DFT results

At the PBEsol on r2SCAN geometries level, palladium at the aluminum position in OsAl in Pm-3m (Δμi ≤ 0 and vacancy E_f ≥ 0 as the only bounds on the rich limits, no limits from other compounds) (remark: not checked against measurements) shows a Pd impurity formation energy in the Os-rich limit, referenced to bulk Pd of 1.25 eV and a Pd impurity formation energy in the Al-rich limit, referenced to bulk Pd of 1.96 eV.
At the one-shot HSE06 on r2SCAN+rVV10 orbitals and geometries level, a vacuum-separated Hf0.5Zr0.5O2 (101) slab containing 6 cation planes and constructed from the tetragonal structure (space group P42/nmc) (indexed on a 3.6 × 3.6 × 5.2 Å cell, Hf and Zr in alternate planes, bare, doped with 1 Y for Hf and 1 interstitial H per 45 Å² cell, dopants in the middle layers) (remark: not checked against measurements; the doped film is only metastable; the k-mesh can miss a band edge) shows an ionization energy of the surface with the higher vacuum level of 7.88 eV, an ionization potential (IP) at the face with the lower vacuum level of 7.70 eV, an EEA on the high-vacuum-level side of the film of 2.45 eV, a lower-vacuum-level-side electron affinity of 2.27 eV and a calculated energy band gap (counting any surface states) of 5.43 eV.